Cd$_3$S$_2$Te (Fdd2, no. 43) by r2SCAN+rVV10 → bulk modulus K 55 GPa
Ni2BeZn (P4/mmm) by DFT (r2SCAN) → bulk modulus K 183 GPa
Hf4Os3Zn (R-3m) by DFT (r2SCAN) → bulk modulus K 204 GPa
NiPTa$_4$ (Pmc2$_1$, no. 26) by DFT (r2SCAN) → bulk modulus K 229 GPa
HScTe (P6$_3$/mmc, no. 194) by DFT (r2SCAN) → bulk modulus K 79 GPa
Co$_3$La$_2$Si$_5$ (Ibam, no. 72) by DFT (r2SCAN) → bulk modulus K 126 GPa
ordered In$_{0.5}$Ga$_{1.5}$O$_3$ (P$\bar{1}$, no. 2) by DFT (r2SCAN) → bulk modulus K 165 GPa
Al$_2$C$_4$OSi$_3$ (Cmc2$_1$, no. 36) by r2SCAN+rVV10 → bulk modulus K 203 GPa